Within HSE06, Hf on Al's site next to a vacancy of O in α-Al2O3 (space group R-3c) (charge -1, spin 1, about C1 symmetry, nucleus: O with 4 Al at 1.82 to 1.97 Å, 3.15 Å from the atom with the most spin) (remark: the ground state is unsure) is found to have an oxygen-17 hyperfine interaction tensor eigenvalue closest to zero of -22.3 MHz, a ¹⁷O A-tensor eigenvalue of intermediate magnitude of -22.4 MHz, a largest-magnitude principal value of the ¹⁷O hyperfine tensor of -31.5 MHz and a core-polarisation term of the isotropic ¹⁷O HFCC of 1.97 MHz.
Within HSE06, an Y-for-Hf substitution complexed with an Y-for-Hf substitution in polar orthorhombic HfO$_{2}$ (space group Pca2$_{1}$) (charge -1, spin 1/2, about C1 symmetry, nucleus: O with 3 Hf at 2.05 to 2.28 Å, 2.37 Å from the atom with the most spin) (remark: this charge is never the stable one; the electron may be partly the host's own) is found to have an oxygen-17 hyperfine interaction tensor eigenvalue closest to zero of 4.50 MHz, a ¹⁷O A-tensor eigenvalue of intermediate magnitude of 5.28 MHz, a largest-magnitude principal value of the ¹⁷O hyperfine tensor of -120 MHz and a core-polarisation term of the isotropic ¹⁷O HFCC of 35.7 MHz.